Calculations on ScSbTe (P4/nmm) with PBEsol yield a phonon-limited resistivity at 300 K along the best direction of 16.02 μΩ cm, a ratio of the highest to the lowest resistivity by direction of 9.23, a phonon-limited resistivity at 77 K by Ziman's formula of 3.88 μΩ cm, a rise of the phonon-limited resistivity with temperature at 300 K of 0.36 % per K, a Drude lifetime of the electrons at 300 K of 12.6 fs and a plasma energy in PBEsol of 4.12 eV.
Calculations on monoclinic F2ILiO2 (P21) with r2SCAN+rVV10 (remark: with a line 93% as strong at 336 cm⁻¹) yield a strongest Raman line between 120 and 400 cm⁻¹ of 123 cm⁻¹.